According to DFT (r2SCAN), Se substituting for N (site 1 of 5) in Ga8N5P3 (P3m1) (1 in 15) has an a-axis lattice constant of 3.481 Å, a c of 22.65 Å, a doped-site bond distance d_avg, averaged over the 4 nearest neighbours of 2.481 Å and a ΔV/V (per-atom volumes) of 3.319 %. According to SevenNet-0 (machine-learned potential), the (001) surface of LaPdIn2 (Cmcm) (7.5 Å film) has a γ_surf of 0.7 J/m². According to PBEsol+SOC, a (100)-oriented surface of praseodymium manganese germanide (PrMn2Ge2) (I4/mmm, no. 139) (3.9-Å-thick slab) has a net spin moment of 1.7 μ_B/atom. At the hybrid DFT (HSE06) level, Au on the Pd site (AuPd) (site 1 of 2) in intermetallic La8PtPd5 (I-4, no. 82) (1 out of 10) shows a density of states N(E) averaged over approximately EF ± 0.4 eV of 0.797 states/eV per atom. At the DFT (PBEsol) level, a neutral native Sc interstitial (Sc_i) in Mg2ScSbO6 (R3, no. 146) (40 atoms per supercell, pure elements as reference) shows a formation energy E_f of 0.3 eV. According to DFT (PBEsol), the neutral C interstitial (C_i) in intermetallic PtAg15 (P-6m2, no. 187) (supercell of 32 atoms) (remark: doubtful: the cell, or its vacuum, may be too small for this result) has a maximum host-atom displacement of 0.800 Å. At the AM05 level, AuAg4Sn (Amm2) shows a density of states N(E) averaged over approximately EF ± 0.2 eV of 0.250 states/eV per atom. According to hybrid DFT (HSE06), the (010) surface of IrCo2Cu2Al5 (C2/m) (6.0 Å film) (remark: doubtful: it includes the strain energy of another functional's geometry) has a γ_surf of 1.8 J/m². At the DFT (r2SCAN) level, Zr3CP (Cmcm, no. 63) shows an E_form of -1.2 eV per atom. According to WC, BaSrCaRuO6 (F-43m, no. 216) (remark: not the ground state) has an atomic volume of 14 Å³ per atom. At the BEEF-vdW level, a (010)-oriented surface of σ-Ni2P2O7 (4.9-Å-thick slab) (remark: not the ground state; doubtful: it includes the strain energy of another functional's geometry) shows a γ_surf of 0.5 J/m². At the HSE12s level, Si on the Ge site (SiGe) in hexagonal MnCoGe (P6_3/mmc, no. 194) (1 out of 12) (remark: doubtful: the cells may be in different spin or electronic states, so their differences needn't come from the stated change) shows a density of states N(E) averaged over approximately EF ± 0.4 eV of 0.286 states/eV per atom, a spin polarization P close to the Fermi level of -7.64 %, a total magnetization of the cell of 61.62 μ_B and a maximum local spin moment of 4.088 μ_B.